rhombohedral Sc<sub>5</sub>N<sub>4</sub>(10-14) slab (R-3m, #166) | r²SCAN+rVV10 | work function: 2.93 eV
cubic Y<sub>2</sub>RuIr(111) slab (Fm-3m, #225) | r2SCAN | work function: 3.41 eV
LiPtIn2 (Fm-3m), (110) surface | r²SCAN+rVV10 | work function: 3.84 eV
cubic Y<sub>12</sub>Ga<sub>3</sub>O<sub>5</sub>(110) slab (Ia-3d, #230) | r2SCAN | work function: 2.94 eV
hexagonal Zr<sub>2</sub>Co<sub>3</sub>Ga(10-12) slab (P6<sub>3</sub>/mmc, #194), spin polarization neglected | PBEsol | work function: 3.62 eV
monoclinic WSi<sub>2</sub>(11-2) slab (C2/m, #12) | PBEsol | work function: 4.53 eV; vs experimental value: WSi2 (I4/mmm): work function 4.62 eV
cubic Hf<sub>2</sub>TaOs(210) slab (Fm-3m, #225) | r2SCAN | work function: 3.68 eV
rhombohedral Nb<sub>3</sub>WOs(0001) slab (R-3m, #166) | r2SCAN | work function: 3.40 eV
Hf8N (P-3m1), (20-21) surface | r2SCAN | work function: 3.96 eV
RhAl (Pnma), (010) surface | r2SCAN | work function: 4.19 eV
BaMgSb (P4/nmm), (113) surface | r2SCAN | work function: 2.25 eV
orthorhombic Th<sub>2</sub>MoN<sub>3</sub>(110) slab (Immm, #71) | r2SCAN | work function: 2.91 eV
cubic NbPtAl(110) slab (F-43m, #216) | r2SCAN | work function: 4.17 eV
rhombohedral W<sub>3</sub>Te<sub>4</sub>(2-1-13) slab (R-3, #148) | r²SCAN+rVV10 | work function: 5.11 eV
rhombohedral CsAcTh<sub>2</sub>Te<sub>4</sub>(0001) slab (R-3m, #166) | r2SCAN | work function: 1.50 eV
monoclinic MnPd<sub>15</sub>S<sub>16</sub>(021) slab (C2/m, #12) | r2SCAN | work function: 5.12 eV